DFT (PBEsol) run on ScNi4In (space group F-43m) finished: calculated band gap E_g = 0.0 eV
PET-OMAD-S (machine-learned potential) run on ordered CsMgP0.5As0.5 (space group P4mm) (remark: without LO-TO splitting) finished: top zone-centre optical mode = 304 cm-1